## SrO₂ (Immm, No. 71), 5 GPa
optB88-vdW results
calculated minimum direct band gap: 2.066 eV

## LaSrSbS (R3m, No. 160)
hybrid DFT (HSE06) results
calculated minimum direct band gap: 1.159 eV